DFT results

crystal & symmetry & theory & calculated density [g cm⁻³] & cohesive energy [eV/atom] \\
\hline
Na2LiP7 & P-1 & r2SCAN meta-GGA & 1.92 & 3.14 \\